{"formula": "Pd2CoCuIn8", "sg": "I4/mmm", "xc": "hybrid DFT (HSE06)", "formation energy [eV/atom]": -0.23}
{"formula": "ScTe", "sg": "P4/nmm", "case": "(110) surface, 5.6 Å film", "xc": "DFT (r2SCAN)", "density of states within about 0.2 eV of the Fermi level [states/eV per atom]": 0.655}